Calculated properties

CoAuCu (space group P3m1), +3% biaxial strain in the (11-20) plane | PBEsol+SOC | mean density of states in a window of roughly ±0.2 eV centred on E_F 0.986 states/eV per atom | maximum atom-resolved spin moment 1.780 Bohr magnetons | largest orbital moment magnitude on any atom 0.124 Bohr magnetons